Compound	Case	Theory	Remark	Result
first transition state in the aqueous cleavage of the Si-Si bond of Si(SiH3)(SnH3)(OH)-SiH3 (a cluster model of SiGeSn) by OH⁻	3 further explicit waters, etchant at 1 mol/L, associative path; at this point: Si-O forms and H transfer	ωB97M-V/SMD//B3LYP-D4	-	Si-Si WBO (bond to leaving group) 0.98; IAO partial charge of the central Si 0.46 e; leaving Si atom charge (IAO) 0.40 e; Wiberg index for the partially formed Si-O bond 0.08
pristine β-Si3N4(0001)	surface N atom (bonded to 3 Si, and to B of the adsorbate; 0.1 Å below the adsorbate-free surface's top heavy atom) beside intact adsorbed BCl3, surface coverage 0.67 nm⁻²	r²SCAN+rVV10	the surface is metastable, as it has a lower form; at best metastable, as a reacted form is lower	N–Si bond length 1.84 angstrom; N(surface)-B(adsorbate) bond distance 1.51 angstrom